First-principles data

PBEsol gives NiPdTe4 (0 1 0) (space group C2/m, monoclinic) (8.0 Å slab) (remark: doubtful: it includes the strain energy of another functional's geometry) a surface energy γ of 0.72 J m-2.
In the lab, Mo (bcc, Im-3m) shows a mean surface energy of 2.2 J/m². PBEsol predicts that bcc Mo (1 1 0) (6.7 Å slab) (remark: doubtful: it includes the strain energy of another functional's geometry) has a surface energy γ of 3.24 J m-2.
PET-OMat-S (machine-learned potential) predicts that AlGaInAs3 (11-20) (space group P3m1, trigonal) (4.1 Å slab) has a surface energy γ of 0.43 J m-2.
SevenNet-l3i5 (machine-learned potential) predicts that ilmenite-type TiZnO3 (0001) (4.7 Å slab) has a surface energy γ of 0.48 J m-2.
r²SCAN+rVV10 gives Ta3Ge2Si4 (0 0 1) (space group C2, monoclinic) (20.0 Å slab) (remark: doubtful: it includes the strain energy of another functional's geometry) a surface energy γ of 2.43 J m-2.
r²SCAN predicts that TiNbO4 (0 1 0) (space group Cmmm, orthorhombic) (13.6 Å slab) has a surface energy γ of 0.64 J m-2.
PET-OMat-S (machine-learned potential) gives the (11-20) surface of AlB2 (space group P6/mmm) (9.0 Å film) a surface energy γ of 2.04 J m-2.
PBE+D3(BJ) gives BaS2 (0 0 1) (space group Cmcm, orthorhombic) (6.0 Å slab) a surface energy γ of 0.48 J m-2.
SevenNet-l3i5 (machine-learned potential) predicts that InSc5N6 (1 0 0) (space group C2/m, monoclinic) (9.6 Å slab) has a surface energy γ of 2.43 J m-2.
r²SCAN predicts that wurtzite ZnO (10-10) (8.4 Å slab) has a surface energy γ of 1.10 J m-2.
PET-OMAD-S+D3(BJ) (machine-learned potential) gives AlInSc2N4 (11-20) (space group P3m1, trigonal) (3.5 Å slab) a surface energy γ of 1.77 J m-2.
PBE gives the (11-20) surface of InAlPAs (space group R3m) (6.2 Å film) a surface energy γ of 0.59 J m-2.